Ru(Me-amd)2(CO)2 adsorbed on Ru(10-15) precovered with 5.9 O per nm², 1.69 nm² cell, Me-amd: N,N'-dimethylacetamidinate by RPBE//rev-vdW-DF2 (remark: the same calculation in rev-vdW-DF2 missed its lab check on clean surfaces; the layer rearranges into a higher form than its reference, and a lower one may exist; the search may have missed a lower arrangement of the layer) => adsorption energy (negative values indicate binding) 0.40 eV